Relaxed structures from a DFT study of a regular Sn-O bond near the interface of amorphous SiO2 on rutile SnO2(101)

They can include metastable forms and reference structures, such as a clean host or a free molecule. Learned potentials proposed many of the starting structures, and made any amorphous part.

A reaction's end (H2O180Si40Sn50), relaxed in r2SCAN:
272
Lattice="12.4198 0 0 1.6496 10.9909 0 0 0 26.076" pbc="T T T"
O 2.357 5.239 0.033
O 5.018 1.372 0.212
O 7.294 2.298 0.222
O 8.549 7.905 0.3
O 5.989 6.476 0.407
O 2.192 0.184 0.557
Sn 0.315 1.313 0.736
O 10.803 8.775 0.699
O 13.887 10.307 0.808
Sn 1.172 6.411 1.063
Sn 6.74 0.465 1.23
Sn 10.149 6.875 1.235
Sn 6.642 8.178 1.161
Sn 3.24 9.375 1.246
Sn 3.263 1.722 1.297
Sn 8.509 3.694 1.28
Sn 5.057 5.023 1.266
Sn 11.969 10.358 1.312
O 10.902 1.252 1.846
O 11.873 6.325 2.049
O 3.841 3.496 2.057
O 6.668 4.114 2.1
O 8.973 5.502 2.079
O 2.027 7.878 2.051
O 4.842 8.554 2.111
O 7.301 9.967 2.083
O 10.133 10.856 2.137
O 1.329 2.001 2.3
O 1.579 5.177 2.913
O 6.193 1.37 2.993
O 8.668 2.717 2.998
O 11.388 3.657 3.026
O 4.377 5.828 3.015
O 9.685 7.896 3.031
O 3.491 0.729 3.083
O 6.908 7.297 3.068
O 12.193 9.429 3.092
O 2.722 10.123 3.18
Sn 10.506 2.075 3.782
Sn 3.213 4.326 3.846
Sn 12.175 5.274 3.844
Sn 6.821 3.135 3.896
Sn 8.568 6.447 3.932
Sn 5.052 7.581 3.908
Sn 1.51 8.659 3.926
Sn 10.317 9.712 3.893
Sn 6.781 10.82 3.907
Sn 1.625 0.944 3.989
O 9.33 0.53 4.673
O 12.118 1.179 4.714
O 4.947 3.451 4.7
O 7.447 4.919 4.733
O 10.29 5.673 4.732
O 12.767 7.122 4.691
O 3.175 7.794 4.733
O 8.464 9.982 4.729
O 2.175 2.784 4.763
O 5.621 9.356 4.768
O 9.905 2.881 5.644
O 4.615 0.695 5.718
O 7.056 2.194 5.683
O 12.405 4.433 5.72
O 2.787 5.122 5.706
O 5.263 6.615 5.717
O 8.068 7.272 5.746
O 10.564 8.78 5.715
O 13.409 9.463 5.749
O 1.81 0.055 5.805
Sn 8.788 1.369 6.468
Sn 5.182 2.505 6.533
Sn 10.517 4.655 6.494
Sn 12.258 7.929 6.523
Sn 12.33 0.292 6.567
Sn 1.662 3.623 6.577
Sn 6.927 5.76 6.556
Sn 3.395 6.896 6.566
Sn 8.704 9.034 6.571
Sn 5.146 10.189 6.611
O 9.314 10.832 7.333
O 10.452 0.529 7.364
O 0.523 2.092 7.396
O 3.344 2.797 7.435
O 5.8 4.275 7.417
O 8.644 4.948 7.352
O 11.132 6.434 7.399
O 1.52 7.141 7.401
O 3.984 8.679 7.416
O 6.842 9.34 7.409
O 5.427 1.509 8.314
O 8.224 2.191 8.279
O 10.741 3.7 8.302
O 2.956 0.039 8.404
O 1.135 4.464 8.382
O 3.609 5.95 8.379
O 6.442 6.634 8.355
O 8.948 8.111 8.409
O 11.768 8.776 8.375
O 1.796 10.36 8.402
Sn 7.121 0.648 9.135
Sn 8.884 3.959 9.11
Sn 3.61 1.839 9.245
Sn 12.458 2.929 9.212
Sn 5.296 5.184 9.239
Sn 10.654 7.273 9.205
Sn 7.041 8.398 9.235
Sn 12.327 10.583 9.18
Sn 1.759 6.254 9.252
Sn 3.477 9.516 9.264
O 11.315 1.364 10.022
O 7.069 4.413 10.035
O 10.474 10.852 10.045
O 1.749 2.16 10.114
O 9.552 5.736 10.066
O 2.288 8.056 10.107
O 5.17 8.688 10.065
O 7.727 10.134 10.068
O 4.365 3.591 10.189
O 12.326 6.532 10.187
O 6.41 1.54 10.834
O 8.973 2.854 10.808
O 3.768 0.739 10.934
O 11.751 3.82 10.892
O 2.035 5.17 10.955
O 4.733 6.093 10.992
O 7.287 7.382 10.989
O 12.54 9.665 11.036
O 10.095 8.142 11.081
O 2.935 10.364 11.106
Sn 7.038 3.199 11.638
Sn 10.656 2.214 11.739
Sn 8.989 6.639 11.776
Sn 1.991 1.099 11.899
Sn 12.634 5.417 11.921
Sn 10.711 9.896 11.893
Sn 7.067 10.967 11.891
Sn 3.733 4.558 11.957
Sn 5.407 7.842 11.97
Sn 1.744 8.946 11.98
H 9.135 4.331 12.102
O 12.6 1.639 12.606
O 3.456 8.076 12.728
O 6.263 9.423 12.711
O 9.019 10.773 12.696
O 9.602 0.772 12.779
O 3.282 2.798 12.802
O 5.911 4.444 12.77
H 8.924 4.382 12.814
O 10.778 5.894 12.864
O 1.212 7.052 12.911
O 0.929 4.106 13.203
O 7.781 2.553 13.304
O 8.013 6.152 13.348
O 5.297 1.25 13.436
O 10.87 3.171 13.466
Si 8.112 1.016 13.554
O 3.277 5.474 13.629
O 2.681 0.601 13.696
Si 12.445 2.889 13.718
O 5.56 6.872 13.708
Si 2.719 6.954 13.716
O 11.102 9.22 13.701
Si 6.535 5.631 13.809
O 13.672 9.688 13.784
Si 3.842 1.706 13.958
Si 10.572 5.562 14.5
Si 12.344 9.546 14.699
O 9.413 4.557 14.996
O 7.911 0.806 15.112
O 10.215 6.996 15.136
O 0.354 2.366 15.172
O 12.007 5.125 15.153
O 2.764 7.521 15.217
O 6.802 5.039 15.284
O 3.942 2.201 15.494
O 12.145 10.843 15.676
O 12.288 8.372 15.864
Si 8.18 4.613 16.049
Si 11.024 7.549 16.428
Si 7.601 1.534 16.537
O 7.965 3.113 16.599
Si 12.46 2.331 16.743
Si 12.579 5.26 16.689
Si 2.785 6.968 16.734
O 1.616 5.875 16.821
O 6.043 1.315 16.923
Si 4.657 2.168 16.956
O 4.106 6.099 17.06
Si 10.204 0.446 17.156
O 10.978 1.869 17.159
O 8.562 5.704 17.179
O 1.133 1.294 17.262
O 5.106 3.677 17.326
O 12.611 3.813 17.374
O 11.569 6.319 17.361
O 9.877 8.153 17.382
O 8.642 0.741 17.489
O 2.647 8.207 17.784
O 3.622 1.57 18.064
Si 4.748 5.039 18.088
Si 8.887 7.037 18.056
O 7.548 7.871 18.319
O 12.406 10.519 18.377
Si 2.128 1.087 18.498
O 5.085 8.315 18.572
O 6.006 5.799 18.776
O 3.736 10.504 18.825
Si 3.632 8.905 18.888
Si 6.25 7.374 19.112
O 3.784 4.594 19.311
O 9.467 6.537 19.462
O 1.511 1.969 19.726
Si 12.456 10.567 19.991
O 3.229 8.513 20.4
O 12.117 0.371 20.517
O 12.505 9.06 20.542
O 9.512 0.35 20.593
O 6.417 7.556 20.705
Si 0.398 1.77 20.903
Si 3.877 4.603 20.917
Si 9.778 6.33 21.012
O 11.694 2.929 21.195
O 9.807 4.76 21.315
O 1.4 6.912 21.31
O 2.533 3.875 21.422
O 3.929 6.135 21.4
O 11.223 6.912 21.367
O 7.962 9.576 21.426
Si 2.933 7.394 21.525
O 5.786 1.247 21.624
O 5.139 3.794 21.588
Si 12.51 7.817 21.562
Si 7.434 8.08 21.835
O 8.67 7.054 21.935
Si 9.326 0.846 22.124
Si 10.48 3.549 22.108
O 1.237 1.747 22.302
O 9.296 2.45 22.252
Si 8.076 10.914 22.329
Si 5.197 2.464 22.523
O 7.974 0.207 22.711
Si 2.29 2.91 22.686
O 10.659 0.382 22.922
O 3.075 7.981 23.002
O 3.694 2.219 23.105
O 12.549 8.344 23.094
O 6.691 8.176 23.271
O 10.916 4.067 23.601
O 4.681 9.886 23.709
O 7.19 10.682 23.661
O 1.741 3.931 23.814
O 6.134 2.492 23.869
O 2.122 10.277 23.878
Si 3.282 9.158 24.076
Si 6.189 9.487 24.117
Si 11.539 0.059 24.219
O 10.312 8.424 24.378
Si 11.963 8.408 24.581
O 11.799 1.4 25.082
O 12.188 10.021 25.081
Si 10.839 4.41 25.188
Si 1.533 4.021 25.389
Si 5.862 2.576 25.454
O 3.267 8.494 25.549
O 10.341 5.886 25.585
O 12.742 7.404 25.57
O 5.091 3.945 25.69
Si 9.544 9.014 25.671
O 6.264 9.322 25.695
O 9.057 10.518 25.678
O 12.383 4.262 25.786
O 1.938 2.58 25.998
O 9.838 3.384 25.976

A reaction's end (H2O180Si40Sn50), relaxed in r2SCAN:
272
Lattice="12.4198 0 0 1.6496 10.9909 0 0 0 26.076" pbc="T T T"
O 2.362 5.236 0.057
O 5.014 1.369 0.221
O 7.291 2.294 0.235
O 8.543 7.902 0.314
O 5.98 6.474 0.418
O 2.186 0.176 0.566
Sn 0.309 1.303 0.744
O 10.8 8.768 0.707
O 13.878 10.297 0.81
Sn 1.161 6.407 1.07
Sn 6.734 0.46 1.24
Sn 6.635 8.175 1.172
Sn 3.258 1.715 1.308
Sn 8.504 3.689 1.296
Sn 5.048 5.019 1.278
Sn 10.139 6.872 1.251
Sn 3.232 9.368 1.255
Sn 11.963 10.35 1.324
O 10.897 1.243 1.857
O 3.833 3.49 2.068
O 6.661 4.11 2.11
O 8.965 5.497 2.093
O 11.865 6.323 2.061
O 2.016 7.873 2.058
O 4.834 8.548 2.121
O 7.294 9.962 2.094
O 10.127 10.847 2.146
O 1.321 1.993 2.308
O 1.57 5.172 2.924
O 6.184 1.366 3
O 8.66 2.71 3.012
O 11.38 3.649 3.036
O 4.369 5.821 3.028
O 9.676 7.89 3.045
O 3.482 0.722 3.094
O 6.901 7.293 3.079
O 12.185 9.42 3.102
O 2.711 10.118 3.187
Sn 10.498 2.069 3.795
Sn 6.81 3.131 3.907
Sn 3.203 4.318 3.857
Sn 12.167 5.266 3.855
Sn 8.558 6.44 3.948
Sn 5.045 7.574 3.919
Sn 1.502 8.652 3.936
Sn 10.308 9.703 3.903
Sn 6.773 10.816 3.917
Sn 1.614 0.937 3.999
O 9.324 0.518 4.681
O 12.108 1.17 4.726
O 4.935 3.44 4.708
O 7.432 4.917 4.746
O 10.281 5.663 4.743
O 12.758 7.115 4.7
O 3.166 7.785 4.739
O 8.457 9.98 4.739
O 2.16 2.779 4.769
O 5.613 9.351 4.775
O 4.608 0.686 5.729
O 7.046 2.184 5.69
O 9.898 2.866 5.657
O 12.396 4.425 5.731
O 2.776 5.113 5.719
O 5.255 6.615 5.731
O 10.555 8.778 5.728
O 1.799 0.048 5.815
O 8.062 7.27 5.761
O 13.401 9.454 5.76
Sn 8.776 1.348 6.475
Sn 5.175 2.498 6.545
Sn 10.51 4.642 6.504
Sn 12.248 7.921 6.531
Sn 12.32 0.282 6.582
Sn 1.649 3.61 6.588
Sn 6.919 5.761 6.574
Sn 3.384 6.887 6.572
Sn 8.694 9.039 6.583
Sn 5.136 10.18 6.619
O 10.442 0.516 7.381
O 0.51 2.08 7.41
O 3.329 2.777 7.431
O 5.778 4.277 7.417
O 8.635 4.931 7.353
O 11.123 6.426 7.406
O 1.509 7.132 7.41
O 3.968 8.671 7.419
O 6.83 9.329 7.417
O 9.296 10.83 7.358
O 5.416 1.512 8.331
O 8.212 2.179 8.272
O 10.736 3.683 8.313
O 2.948 0.022 8.415
O 1.125 4.45 8.398
O 3.6 5.954 8.393
O 6.445 6.626 8.384
O 8.941 8.11 8.418
O 11.764 8.766 8.386
O 1.786 10.348 8.419
Sn 8.868 3.93 9.104
Sn 7.113 0.67 9.172
Sn 3.588 1.829 9.247
Sn 12.446 2.911 9.234
Sn 5.276 5.169 9.249
Sn 10.643 7.27 9.208
Sn 7.046 8.402 9.247
Sn 12.318 10.573 9.201
Sn 1.748 6.242 9.256
Sn 3.469 9.498 9.27
O 7.041 4.38 10.006
O 9.544 5.717 10.03
O 11.305 1.351 10.054
O 1.729 2.133 10.123
O 2.291 8.033 10.127
O 5.165 8.655 10.059
O 7.714 10.149 10.077
O 10.462 10.819 10.059
O 4.297 3.587 10.166
O 12.314 6.526 10.194
O 8.952 2.803 10.789
O 3.765 0.735 10.938
O 6.424 1.573 10.878
O 11.742 3.811 10.924
O 2.015 5.166 10.969
O 4.764 6.038 11.033
O 7.318 7.424 11.031
O 10.073 8.097 11.104
O 12.533 9.634 11.053
O 2.938 10.339 11.117
Sn 7.078 3.268 11.677
Sn 10.639 2.201 11.774
Sn 8.967 6.548 11.754
Sn 1.998 1.069 11.919
H 9.728 4.359 11.856
Sn 12.622 5.428 11.925
Sn 10.696 9.86 11.906
Sn 7.064 10.981 11.903
Sn 3.685 4.49 11.964
Sn 5.41 7.828 11.96
Sn 1.75 8.933 11.996
O 12.624 1.635 12.62
H 9.57 4.26 12.563
O 7.788 5.311 12.727
O 6.232 9.431 12.697
O 9.011 10.758 12.709
O 9.597 0.738 12.779
O 3.173 2.742 12.83
O 3.479 8.054 12.758
O 5.624 4.169 12.851
O 10.79 6.023 12.927
O 1.219 7.045 12.924
O 0.886 4.142 13.235
O 7.83 2.56 13.314
O 5.27 1.234 13.466
Si 8.111 1.01 13.55
O 10.879 3.07 13.555
O 3.315 5.477 13.636
O 5.789 6.817 13.627
O 2.676 0.531 13.721
Si 12.468 2.869 13.739
Si 6.433 5.381 13.688
Si 2.718 6.938 13.731
O 11.111 9.207 13.72
O 13.682 9.671 13.803
Si 3.808 1.664 13.983
Si 10.608 5.666 14.548
Si 12.348 9.553 14.714
O 9.408 4.668 14.919
O 7.901 0.793 15.108
O 0.451 2.409 15.199
O 6.823 4.999 15.194
O 12.021 5.201 15.201
O 10.196 7.072 15.205
O 2.759 7.507 15.232
O 3.918 2.188 15.511
O 12.156 10.867 15.668
O 12.287 8.407 15.916
Si 8.192 4.629 15.991
Si 7.618 1.553 16.519
O 8.02 3.127 16.543
Si 11.024 7.599 16.502
Si 12.584 5.301 16.745
Si 12.492 2.362 16.756
Si 2.79 6.998 16.765
O 6.063 1.356 16.925
O 1.615 5.917 16.897
Si 4.663 2.188 16.957
Si 10.223 0.479 17.146
O 10.999 1.9 17.129
O 8.526 5.732 17.125
O 4.108 6.127 17.09
O 1.144 1.318 17.305
O 5.107 3.706 17.3
O 12.614 3.842 17.4
O 11.563 6.351 17.417
O 8.662 0.775 17.481
O 9.868 8.172 17.462
O 2.659 8.257 17.791
O 3.645 1.598 18.087
Si 4.746 5.047 18.101
Si 8.855 7.028 18.059
O 7.525 7.874 18.323
O 12.422 10.559 18.374
Si 2.153 1.116 18.528
O 5.078 8.32 18.612
O 6 5.799 18.804
Si 3.637 8.937 18.914
O 3.768 10.533 18.855
Si 6.243 7.374 19.14
O 3.787 4.568 19.316
O 9.386 6.452 19.455
O 1.541 1.998 19.758
Si 12.47 10.597 19.99
O 3.215 8.549 20.422
O 12.128 0.406 20.514
O 12.537 9.091 20.538
O 9.519 0.366 20.595
O 6.429 7.554 20.729
Si 0.413 1.795 20.921
Si 3.879 4.611 20.923
Si 9.771 6.329 21
O 11.709 2.953 21.212
O 1.398 6.919 21.296
O 11.224 6.94 21.258
O 2.534 3.9 21.449
O 9.818 4.775 21.365
O 3.933 6.156 21.367
O 7.955 9.595 21.432
Si 2.928 7.404 21.525
Si 12.507 7.828 21.534
O 5.784 1.264 21.636
O 5.14 3.812 21.605
Si 7.449 8.094 21.849
O 8.699 7.085 21.938
Si 9.331 0.851 22.131
Si 10.494 3.555 22.136
O 1.242 1.763 22.325
O 9.312 2.453 22.269
Si 8.072 10.93 22.339
Si 5.199 2.48 22.539
O 7.974 0.217 22.712
Si 2.293 2.928 22.708
O 10.663 0.373 22.922
O 3.069 7.962 23.014
O 3.698 2.238 23.124
O 12.514 8.316 23.078
O 6.715 8.182 23.29
O 10.933 4.059 23.631
O 4.682 9.869 23.711
O 7.185 10.693 23.67
O 1.738 3.946 23.836
O 6.139 2.499 23.882
O 2.121 10.262 23.877
Si 3.282 9.145 24.083
Si 6.193 9.489 24.129
Si 11.539 0.045 24.222
O 10.301 8.414 24.387
Si 11.954 8.394 24.575
O 11.797 1.386 25.087
O 12.187 10.003 25.074
Si 10.843 4.405 25.215
Si 1.536 4.021 25.412
Si 5.86 2.575 25.468
O 10.336 5.88 25.603
O 12.739 7.392 25.563
O 3.266 8.487 25.558
O 5.085 3.942 25.702
Si 9.54 9.007 25.681
O 6.263 9.325 25.707
O 9.055 10.513 25.688
O 12.387 4.263 25.818
O 1.938 2.573 26.005
O 9.843 3.377 26

A reaction's end (H2O180Si40Sn50), relaxed in r2SCAN:
272
Lattice="12.4198 0 0 1.6496 10.9909 0 0 0 26.076" pbc="T T T"
O 2.334 5.257 0.018
O 5.015 1.393 0.23
O 7.294 2.316 0.231
O 8.551 7.928 0.311
O 6.002 6.494 0.422
O 2.198 0.206 0.565
Sn 0.315 1.335 0.748
O 10.803 8.8 0.707
O 13.89 10.329 0.819
Sn 1.182 6.438 1.071
Sn 6.745 0.493 1.248
Sn 10.154 6.894 1.236
Sn 6.649 8.199 1.176
Sn 3.261 1.747 1.31
Sn 8.514 3.717 1.289
Sn 5.07 5.042 1.277
Sn 3.245 9.401 1.258
Sn 11.971 10.381 1.325
O 10.903 1.278 1.853
O 11.878 6.34 2.047
O 3.84 3.526 2.06
O 6.675 4.131 2.109
O 8.979 5.527 2.086
O 2.033 7.903 2.062
O 4.848 8.578 2.122
O 7.299 9.996 2.091
O 10.138 10.879 2.149
O 1.332 2.019 2.313
O 1.59 5.205 2.918
O 6.203 1.397 3.011
O 8.678 2.743 3.008
O 11.4 3.675 3.033
O 4.39 5.853 3.026
O 9.695 7.924 3.037
O 3.497 0.758 3.098
O 6.917 7.331 3.081
O 12.198 9.456 3.104
O 2.729 10.149 3.19
Sn 10.513 2.099 3.796
Sn 12.184 5.297 3.846
Sn 6.834 3.164 3.912
Sn 3.224 4.353 3.856
Sn 8.578 6.481 3.944
Sn 5.06 7.611 3.919
Sn 1.516 8.685 3.935
Sn 10.321 9.738 3.908
Sn 6.786 10.85 3.922
Sn 1.631 0.968 4.004
O 9.334 0.555 4.687
O 12.125 1.199 4.727
O 4.954 3.469 4.703
O 7.444 4.96 4.733
O 10.3 5.697 4.729
O 12.77 7.15 4.693
O 3.182 7.821 4.74
O 8.468 10.016 4.744
O 2.183 2.812 4.77
O 5.628 9.387 4.783
O 4.628 0.723 5.739
O 7.069 2.233 5.706
O 9.917 2.901 5.652
O 12.417 4.459 5.722
O 2.799 5.149 5.716
O 5.274 6.657 5.73
O 10.565 8.82 5.734
O 1.82 0.079 5.82
O 8.083 7.312 5.76
O 13.416 9.487 5.759
Sn 8.797 1.393 6.488
Sn 5.19 2.539 6.546
Sn 10.529 4.684 6.493
Sn 12.259 7.957 6.526
Sn 12.339 0.31 6.581
Sn 1.67 3.649 6.583
Sn 6.941 5.8 6.566
Sn 3.405 6.927 6.573
Sn 8.702 9.085 6.596
Sn 5.157 10.217 6.632
O 8.648 4.946 7.318
O 10.463 0.554 7.381
O 0.539 2.108 7.402
O 3.348 2.819 7.443
O 5.783 4.325 7.398
O 11.138 6.469 7.394
O 1.526 7.168 7.4
O 3.984 8.713 7.428
O 6.842 9.369 7.444
O 9.304 10.883 7.366
O 5.436 1.564 8.343
O 8.268 2.211 8.315
O 10.758 3.706 8.288
O 2.963 0.072 8.426
O 1.143 4.48 8.391
O 3.62 5.992 8.391
O 6.465 6.668 8.376
O 8.956 8.174 8.431
O 11.78 8.81 8.382
O 1.802 10.39 8.424
Sn 8.903 3.994 9.098
Sn 7.122 0.722 9.185
Sn 12.45 2.939 9.209
Sn 5.306 5.211 9.239
Sn 1.763 6.28 9.243
Sn 10.662 7.314 9.21
Sn 12.329 10.614 9.202
Sn 3.612 1.879 9.259
Sn 7.066 8.425 9.282
Sn 3.486 9.544 9.277
O 9.57 5.766 9.929
O 7.049 4.375 9.953
O 11.317 1.384 10.061
O 1.739 2.184 10.131
O 2.3 8.079 10.116
O 5.179 8.71 10.082
O 7.728 10.194 10.101
O 10.468 10.865 10.065
O 4.332 3.642 10.181
O 12.343 6.557 10.181
O 6.467 1.653 10.905
O 9.059 2.978 10.867
O 11.793 3.822 10.913
O 2.049 5.204 10.95
O 3.769 0.792 10.955
O 4.76 6.114 11.018
O 7.289 7.378 11.048
O 12.516 9.655 11.044
O 10.064 8.07 11.118
O 2.915 10.393 11.125
Sn 7.173 3.355 11.695
Sn 8.97 6.464 11.748
Sn 10.68 2.268 11.789
Sn 5.431 0.053 11.911
Sn 1.968 1.13 11.896
Sn 3.732 4.591 11.95
Sn 12.654 5.434 11.902
Sn 10.668 9.862 11.878
Sn 5.41 7.884 11.995
Sn 1.73 8.947 11.975
H 8.423 4.841 12.081
O 12.559 1.713 12.657
O 6.235 9.496 12.7
O 9.033 10.806 12.694
O 9.637 0.806 12.807
O 3.332 2.836 12.813
O 6.044 4.605 12.847
O 10.772 5.742 12.799
O 3.444 8.104 12.752
O 1.213 7.045 12.914
O 1.01 4.138 13.202
O 7.804 2.571 13.349
O 5.282 1.235 13.518
Si 8.135 1.034 13.56
O 10.942 3.357 13.563
O 3.317 5.503 13.633
O 8.027 6.576 13.637
O 2.624 0.665 13.702
Si 2.715 6.965 13.728
O 11.019 9.181 13.687
Si 12.534 2.957 13.787
O 5.541 6.976 13.785
O 13.608 9.648 13.779
Si 3.825 1.73 13.978
Si 6.523 5.754 13.952
Si 10.582 5.087 14.367
H 8.694 6.747 14.368
Si 12.279 9.435 14.678
O 9.25 4.369 14.958
O 10.186 6.622 15.017
O 7.908 0.777 15.113
O 0.421 2.311 15.197
O 11.998 4.88 15.194
O 2.727 7.486 15.247
O 6.779 5.123 15.405
O 3.887 2.206 15.523
O 12.213 8.162 15.724
O 12.082 10.669 15.723
Si 8.126 4.511 16.11
Si 10.956 7.319 16.268
Si 7.538 1.445 16.548
O 7.837 3.034 16.66
Si 12.563 5.123 16.72
Si 2.75 6.887 16.748
Si 12.439 2.23 16.754
O 1.582 5.785 16.817
O 5.975 1.211 16.911
Si 4.611 2.102 16.975
O 10.92 1.795 17.055
O 4.076 6.015 17.052
Si 10.153 0.363 17.157
O 9.802 8.001 17.165
O 1.049 1.151 17.307
O 8.606 5.545 17.254
O 11.514 6.185 17.313
O 5.083 3.592 17.389
O 12.614 3.69 17.44
O 8.592 0.664 17.5
O 2.614 8.109 17.82
Si 8.893 6.951 18.027
O 3.563 1.496 18.065
Si 4.719 4.978 18.106
O 7.538 7.768 18.27
O 12.389 10.501 18.403
Si 2.083 0.997 18.522
O 5.07 8.245 18.544
O 5.986 5.735 18.781
Si 3.618 8.819 18.901
O 3.718 10.417 18.858
Si 6.24 7.314 19.092
O 3.742 4.585 19.333
O 9.544 6.616 19.452
O 1.49 1.9 19.744
Si 12.436 10.53 20.016
O 3.242 8.431 20.419
O 12.477 9.015 20.547
O 9.496 0.321 20.613
O 12.099 0.321 20.553
O 6.414 7.537 20.678
Si 0.377 1.725 20.927
Si 3.849 4.561 20.939
Si 9.783 6.319 21.006
O 11.677 2.893 21.198
O 9.805 4.735 21.246
O 2.507 3.818 21.422
O 1.382 6.881 21.351
O 11.211 6.882 21.446
O 7.97 9.544 21.43
O 3.905 6.077 21.467
O 5.774 1.213 21.634
O 5.116 3.748 21.588
Si 2.92 7.345 21.567
Si 12.497 7.797 21.597
Si 7.422 8.051 21.825
O 8.643 7.006 21.918
Si 9.313 0.84 22.138
Si 10.458 3.541 22.088
O 9.269 2.446 22.238
O 1.21 1.713 22.329
Si 8.074 10.884 22.335
Si 5.179 2.426 22.535
O 7.966 0.192 22.726
Si 2.271 2.872 22.701
O 10.651 0.401 22.939
O 3.057 7.963 23.031
O 3.675 2.18 23.117
O 12.546 8.365 23.112
O 6.667 8.149 23.255
O 10.875 4.088 23.577
O 4.671 9.868 23.705
O 7.189 10.646 23.663
O 1.735 3.917 23.813
O 6.116 2.476 23.878
O 2.115 10.277 23.886
Si 3.27 9.154 24.09
Si 6.178 9.459 24.114
Si 11.54 0.073 24.23
O 10.306 8.451 24.388
Si 11.956 8.431 24.598
O 11.807 1.415 25.087
O 12.186 10.042 25.096
Si 10.818 4.428 25.169
Si 1.514 4.034 25.385
Si 5.861 2.589 25.466
O 10.332 5.906 25.58
O 12.734 7.425 25.584
O 3.259 8.504 25.568
O 5.104 3.967 25.695
Si 9.541 9.041 25.684
O 6.253 9.308 25.691
O 9.05 10.543 25.693
O 12.36 4.265 25.76
O 1.928 2.603 26.014
O 9.819 3.404 25.962
